DFT results

At the revTPSS level, neutral antisite Pt on the Ti sublattice (Pt_Ti) in ZrTiPt2Si2 [P-4m2, tetragonal] (48-site supercell, all Δμ = 0 relative to the elemental phases) (remark: doubtful: it includes the strain energy of another functional's geometry) shows a formation enthalpy of 4.14 eV.
At the r2SCAN level, a neutral I vacancy (V_I) (site 4 of 5) in AgHg2I5 [P1, triclinic] (32-site supercell, all Δμ = 0 relative to the elemental phases) (remark: doubtful) shows a formation enthalpy of 1.74 eV.
At the AM05 level, a neutral Pt vacancy (V_Pt) in NbPtCu4 [F-43m, cubic] (24-site supercell, all Δμ = 0 relative to the elemental phases) (remark: doubtful: it includes the strain energy of another functional's geometry) shows a formation enthalpy of 4.26 eV.
At the r2SCAN level, a neutral Pd interstitial in Pd2Te3 [R-3m] (35-atom cell, Pd-rich) shows a formation enthalpy of -0.26 eV.
According to r2SCAN+D3(BJ), a neutral F vacancy (V_F) in Na2SnF6 [P-31m, trigonal] (27-site supercell, all Δμ = 0 relative to the elemental phases) has a formation enthalpy of 5.22 eV.
According to r2SCAN, a neutral Ti vacancy (V_Ti) in TiCo3Al2 [Cmmm, orthorhombic] (36-site supercell, all Δμ = 0 relative to the elemental phases) (remark: doubtful: it includes the strain energy of another functional's geometry) has a formation enthalpy of 3.94 eV.
At the MACE-MPA-0 (machine-learned potential) level, a neutral Se vacancy (V_Se) (site 6 of 8) in ordered Hg0.5Zn0.5Se [P3m1, trigonal] (48-site supercell, all Δμ = 0 relative to the elemental phases) shows a formation enthalpy of 1.81 eV.
At the rev-vdW-DF2 level, neutral Li at an interstitial site (Li_i) in MoTiTe4 [P-6m2, hexagonal] (24-site supercell, all Δμ = 0 relative to the elemental phases) shows a formation enthalpy of -1.02 eV.
At the LDA level, a neutral Te vacancy (V_Te) (7-fold site) in Na2PtTe2 [Cmc21, orthorhombic] (30-site supercell, all Δμ = 0 relative to the elemental phases) (remark: doubtful: it includes the strain energy of another functional's geometry) shows a formation enthalpy of 2.61 eV.
According to OFR2, a neutral Mo vacancy in WMo2Se2Te4 [P-6m2] (36-atom cell, from the pure elements) (remark: doubtful: it includes the strain energy of another functional's geometry) has a formation enthalpy of 3.15 eV.
At the HSE06 level, neutral antisite Ni on the Si sublattice (Ni_Si) in Ni2Si [Pmmn, orthorhombic] (Si-rich environment, 36 atoms per supercell) (remark: doubtful: it includes the strain energy of another functional's geometry) shows a formation enthalpy of 3.77 eV.
According to MACE-MPA-0 (machine-learned potential), a neutral Ga vacancy (V_Ga) (next to 2 As and 2 Sb) in Ga4AlAs2Sb3 [Cm, monoclinic] (30-site supercell, all Δμ = 0 relative to the elemental phases) has a formation enthalpy of 1.59 eV.
According to PBEsol, a neutral Ca vacancy (V_Ca) in Ca3Ag3As2Sb [P31m, trigonal] (27-site supercell, all Δμ = 0 relative to the elemental phases) has a formation enthalpy of 3.28 eV.
At the PBEsol level, a neutral Ca interstitial in CaHfAg2Sb4 [P4mm] (32-atom cell, from the pure elements) shows a formation enthalpy of 1.06 eV.
According to PET-OMat-S (machine-learned potential), a neutral Si vacancy (V_Si) (site 7 of 9) in ordered Sn0.375Ge0.0625Si0.5625 [Cm, monoclinic] (48-site supercell, all Δμ = 0 relative to the elemental phases) (remark: doubtful: a label or description may not fit the structure that was computed) has a formation enthalpy of -0.47 eV.
At the HSE06+D3(BJ) level, a neutral In vacancy (V_In) (site 1 of 4) in ordered InSe0.5S0.5 [Imm2, orthorhombic] (32-site supercell, all Δμ = 0 relative to the elemental phases) (remark: doubtful: it includes the strain energy of another functional's geometry) shows a formation enthalpy of 3.30 eV.
According to mBEEF, neutral antisite P on the In sublattice (P_In) (site 2 of 4) in In4Al3P6As [R3m, rhombohedral] (42-site supercell, all Δμ = 0 relative to the elemental phases) (remark: doubtful: it includes the strain energy of another functional's geometry) has a formation enthalpy of 2.76 eV.
According to PET-OMat-S (machine-learned potential), neutral antisite Be on the Zn sublattice (Be_Zn) (site 1 of 6) in BePbZn6S8 [Cm, monoclinic] (32-site supercell, all Δμ = 0 relative to the elemental phases) has a formation enthalpy of -0.01 eV.
According to HSE06, a neutral S vacancy (V_S) (2-fold site) in Al2S3 [I41md, tetragonal] (S-rich environment, 40 atoms per supercell) has a formation enthalpy of 3.36 eV.
According to vdW-DF-cx, a neutral O vacancy (V_O) in Mg2GeO4 [Fddd, orthorhombic] (28-site supercell, all Δμ = 0 relative to the elemental phases) (remark: doubtful: it includes the strain energy of another functional's geometry) has a formation enthalpy of 3.64 eV.
According to PBEsol, neutral antisite Mo on the Nb sublattice (Mo_Nb) in NbMo7 [R-3m, rhombohedral] (Mo-rich environment, 32 atoms per supercell) has a formation enthalpy of -0.05 eV.
According to r2SCAN+SOC, a neutral C vacancy (V_C) (next to 1 Mo and 3 Si) in Ti2Si2MoC5 [R3m, rhombohedral] (40-site supercell, all Δμ = 0 relative to the elemental phases) (remark: doubtful: it includes the strain energy of another functional's geometry) has a formation enthalpy of 1.52 eV.
According to mBEEF, a neutral Bi vacancy (V_Bi) in K2NaBi [P63/mmc, hexagonal] (32-site supercell, all Δμ = 0 relative to the elemental phases) (remark: doubtful: it includes the strain energy of another functional's geometry) has a formation enthalpy of 2.86 eV.
At the LDA level, neutral interstitial Al (Al_i) in Zr3AlS [Cmcm, orthorhombic] (30-site supercell, all Δμ = 0 relative to the elemental phases) (remark: doubtful: it includes the strain energy of another functional's geometry) shows a formation enthalpy of 1.41 eV.